According to HSEsol, rock-salt UN has a spin moment of U of 1.72 μB. As measured, it has an ordered moment of 0.75 μB (for U).
At the vdW-DF-cx level, tetragonal UAs2 (space group P4/nmm) shows a spin moment of U of 1.40 μB. In the lab, it shows an ordered moment of 1.6 μB (for U, 4.2 K).
According to optB88-vdW, tetragonal U3Si has a spin moment of U of 0.00 μB.
According to BLYP, UO (space group Fm-3m) has a spin moment of U of 1.68 μB.
At the r2SCAN+D3 level, USi2 (space group I41/amd) shows a spin moment of U of 2.09 μB.
According to LAK, UAl3 (space group Pm-3m) has a spin moment of U of 2.39 μB.